Simulation summary

Task: estimate the HISS result for an O vacancy near the interface of amorphous HfO2 on amorphous SiO2 (0.8 Å into the amorphous SiO2 from interface 1) (remark: one site in one model; shallow levels aren't counted; a nearby site is lower; a lower state of another sort isn't counted).
Answer: q(EF = E_VBM), a-HfO2 2 e and stable charge state at the CBM of amorphous HfO2 0.00 e

Task: estimate the HISS result for an O vacancy near the interface of amorphous HfO2 on amorphous Al2O3 (5.5 Å into the amorphous HfO2 from interface 1, at a site bonded to 3 Hf) (remark: one site in one model; shallow levels aren't counted; a lower structure may be missing).
Answer: q(EF = E_VBM), a-HfO2 2 e and stable charge state at the CBM of amorphous HfO2 0.00 e